Computed values

According to GGA-PBEsol, a (11-20) slab of Si3Ge2Sn [P3m1] (4.0-Å-thick slab passivated with hydrogen) has an EA of 3.0 eV.

According to DFT-LDA, a (001) slab of ZnCaF4 [I41/a] (5.6 Å thick film) has an EA of 3.7 eV.

At the LAK level, a (11-20) slab of Pb2SSe [R-3m] (8.5 Å thick film) shows an EA of 3.2 eV.

At the GGA-PBEsol level, a (110) slab of ZnMgO2 [P4/mmm] (10.6 Å thick film) shows an EA of 3.3 eV.

According to PBE+D4, a (010) slab of Al4P2AsSb [Cm] (6.1 Å thick film) has an EA of 5.2 eV.

At the PBE0+D3(BJ)-ATM level, a two-dimensional structure of Ga5Al3Te2Se2S4 (remark: doubtful) shows an EA of 3.2 eV.

According to r2SCAN meta-GGA, a (010) slab of tin(IV) oxide [Pbca] (14.5 Å thick film) has an EA of 6.5 eV. As measured, SnO2 (P42/mnm) has an electron affinity of 4.5 eV.

According to DFT-LDA, a (100) slab of Sc3Y2N5 [C2/m] (9.5 Å thick film) has an EA of 2.8 eV.

At the PW91 level, a (11-20) slab of GaInAsSb [P3m1] (8.7 Å thick film) shows an EA of 3.8 eV.

At the r2SCAN meta-GGA level, a (010) slab of brookite titanium(IV) oxide (4.6 Å thick film) shows an EA of 4.6 eV. As measured, TiO2 (rutile, P42/mnm) has an electron affinity of 3.9 eV (approximate).

At the GGA-PBEsol level, a two-dimensional structure of MoTeSe (remark: doubtful) shows an EA of 3.9 eV.

At the r2SCAN meta-GGA level, a (11-20) slab of wurtzite cadmium monosulfide (10.5 Å thick film) shows an EA of 4.2 eV. Measurements on CdS (P63mc) find an electron affinity of 4.5 eV (approximate value).

At the r2SCAN meta-GGA level, the (11-20) surface of Ga3P2As [P3m1] (5.8 Å film) shows an EA of 4.9 eV.

According to r2SCAN+D3(BJ), a two-dimensional structure of gallium monotelluride [R3m] (1-layer slab) has an EA of 3.7 eV.

According to GGA-PBEsol, a (110) slab of LiNaSe [F-43m] (13.8 Å thick film) (remark: doubtful: the cells may differ in a second way, such as a distortion that only some of them made, so their differences needn't come from the stated change) has an EA of 2.2 eV.

According to WC, chlorine substituting for oxygen in a sheet of magnesium titanium trioxide (site fraction 1/18) (remark: doubtful) has an EA of 2.2 eV.